PET-OMat-S (machine-learned potential) run on ZrMnPt2 in P4/mmm, no. 123 finished: G_VRH = 78.83 GPa, Young's modulus (Voigt–Reuss–Hill average) = 196.8 GPa, stiffness matrix element C11 = 181.9 GPa, stiffness matrix element C12 = 74.26 GPa, stiffness matrix element C13 = 108.4 GPa, stiffness matrix element C33 = 264.8 GPa
MS2 run on SnMoS4 in Pmma, no. 51, (010)-plane biaxial strain: +1.6% finished: DOS within ~0.4 eV of EF = 0.326 states/eV per atom
r2SCAN+rVV10 run on PbAt2 in R-3m, no. 166 finished: volume = 44.6 A^3/atom
PET-OMat-S+D3(BJ) (machine-learned potential) run on GaBr2I in C2/m, no. 12 finished: compression modulus = 7 GPa
PET-OMat-S (machine-learned potential) run on Rh4CuAl5 in P4/mmm, no. 123, (001)-plane biaxial strain: +1.2% finished: volume = 13.6 A^3/atom
r2SCAN+SOC run on Li2Tl2SiS6 in Cc, no. 9 finished: harmonic average of the effective mass of holes over crystal directions = 1.130 m0
DFT (LDA) run on GeSe in Pmma, no. 51 finished: heat of formation = -0.11 eV per atom; vs lab value: GeSe (Pnma): formation enthalpy -0.26066 eV/atom (298.15 K)
MACE-MPA-0 (machine-learned potential) run on WMn2Al in P4/mmm, no. 123 finished: volume = 12.9 A^3/atom
DFT-HSE06 run on K3Li2Nb5O15 in P4/mbm, no. 127, (110)-plane biaxial strain: -1.5% finished: lattice constant a = 12.58 Å, unit-cell edge length c = 3.903 Å, ρ = 4.495 g/cm3, avg. NN distance rNN = 2.063 Å, shortest center-to-vertex distance in the Li coordination polyhedron = 2.059 Å, maximum first-shell bond length around lithium = 2.261 Å; vs lab value: unstrained K3Li2Nb5O15 (tungsten bronze, P4bm): density 4.3 g/cm³ (single crystal)
GLLB-SC run on InGaSSe in Pmn21, no. 31 finished: conduction-band effective mass = 0.44 m0
DFT-PBEsol run on Ti2ZnN MAX phase, (0001)-plane biaxial strain: +1% finished: DOS within ~0.2 eV of EF = 0.493 states/eV per atom, ΔE vs. the undeformed cell = 2.366 meV/atom, average in-plane stress (σxx + σyy)/2 (tensile > 0) = 3.345 GPa
DFT-r2SCAN run on Be3Zn3S4Te2 in P3m1, no. 156, (0001)-plane biaxial strain: -1.5% finished: volume = 19.3 A^3/atom